Calculated properties

FeCoPtNi (Pmmm)
functional: WC
average DOS within approximately ±0.2 eV of the Fermi level: 0.718 states/eV per atom
avg. Fermi velocity vF: 3.701 10⁵ m/s
spin polarization near EF: -36.10 %
largest atomic spin magnetic moment: 2.858 μ_B

Fe3NiB4 (Pm), biaxially strained by +2.4% in the (010) plane
functional: PBE
average DOS within approximately ±0.2 eV of the Fermi level: 0.586 states/eV per atom
spin polarization near EF: -48.23 %
largest atomic spin magnetic moment: 1.168 μ_B
strain energy Es: 11.36 meV atom⁻¹
average in-plane stress (tensile positive): 9.676 GPa

Al3N2P (P3m1)
functional: r2SCAN
average DOS within approximately ±0.2 eV of the Fermi level: 0.083 states/eV per atom

Ta2NbN3 (Cm), biaxially strained by +2% in the (001) plane
functional: revTPSS
remark: doubtful
average DOS within approximately ±0.2 eV of the Fermi level: 0.045 states/eV per atom